formula & space group & case & method & remark & substitution energy E_sub [eV] \\
\hline
β-GaN & - & substitutional Ag on the Ga site, 1 of 16 replaced & LDA & doubtful: it includes the strain energy of another functional's geometry & 5.8 \\
SnHgS2 & P-3m1 & Pb substituting for Sn, 1 in 9 & LDA & doubtful: it relaxed to a cell whose proportions differ from the given one's by over 8% & 0.9 \\